the dissociation of adsorbed MoF6 into adsorbed MoF5 and F on H-covered, Si-terminated tetragonal MoSi2(112) (7.3 H nm⁻²) (1.24 nm² cell) was studied in harmonic transition-state theory on rev-vdW-DF2 (remark: this method missed its lab check on clean surfaces' barriers; the layer rearranges into a higher form than its reference, and a lower one may exist; a ligand has nearly left the adsorbed molecule; the surface itself rearranges; the saddle is mainly another motion than the bond's breaking; may be too fast, as any rise to the separated fragments isn't counted), where its log10 of the forward rate constant in s⁻¹ at 200 °C equals 9.0, its log10 of the forward rate constant in s⁻¹ at 300 °C equals 9.6 and its log10 of the forward rate constant in s⁻¹ at 400 °C equals 10.1.